{"formula": "anatase-type ZrO2", "sg": "I41/amd", "xc": "LDA", "electron band mass [m0]": 0.60}
{"formula": "RbIn3I4", "sg": "Cmmm, No. 65", "xc": "vdW-DF3-opt1", "remark": "doubtful", "electron band mass [m0]": 0.28}